crystal  system  method  remark  quadrupole coupling C_Q of ¹⁷O [MHz]  field-gradient asymmetry η
amorphous InGaZnO4 with a low mass density of 5.53 g cm⁻³  O atom (bonded to 1 In, 1 Ga and 1 Zn; 3.40 Å from the defect) at interstitial H (charge -1; as a hydroxyl; nearest metals In at 2.6 Å, In at 2.7 Å, In at 2.9 Å, Ga at 3.1 Å and In at 3.3 Å)  r2SCAN  such values missed their lab check; a learned potential made the glass; metals trap two of the electrons, and in HSE06 such forms are almost never as stable as charge +1  -5.11  0.78